When Nb14WGe in Cmmm is calculated with r²SCAN, the hyperbolic window width is 0.00 eV and the mean imaginary part of the interband dielectric function from 800 to 2500 nm is 56. We ran r²SCAN on Ca2Ni3RuSi4 in P-4m2 and found that its CIELAB lightness is 80, its a* is 1, its b* coordinate in CIELAB colour space is 8 and its CIELAB chroma C* is 8. We ran r²SCAN on K3Li2PbF9 in P-3m1, no. 164 and found that its cell volume per atom is 14.3 Å^3/atom. When Sr3Co2O4Cl2 in I4/mmm is calculated with r²SCAN+U shifted to the HSE06 gap, the index of refraction at 589 nm for light polarized perpendicular to the c-axis is 2.03 and the index of refraction along c at a wavelength of 589 nm is 1.99. We ran r²SCAN on Bi3BO6 in Pnma, no. 62 and found that its avg. Bader charge (Bi) is 1.93 e, its avg. Bader charge (B) is 2.41 e and its avg. Bader charge (O) is -1.37 e. We ran r²SCAN on Ca8ZnAl2 in C2/m, no. 12 and found that its elastic modulus c46 is 0.6 GPa. We ran r²SCAN on Y2RhSi2 in C2/m, no. 12 and found that its plasma energy ħω_p is 2.36 eV, its Fermi-surface rms average of v_F is 3.27 ×10⁵ m/s, its product of resistivity and mean free path is 30.9 ×10⁻¹⁶ Ω m², its lowest plasma frequency ω_p is 1.95 eV, its maximum Drude plasma frequency is 2.66 eV and its best-axis ρλ is 23.2 ×10⁻¹⁶ Ω m². We ran r²SCAN on Sr4ScIn5 in P4/mmm, no. 123 and found that its CIELAB lightness is 80, its a* is 2, its b* coordinate in CIELAB colour space is 3 and its CIELAB chroma C* is 3.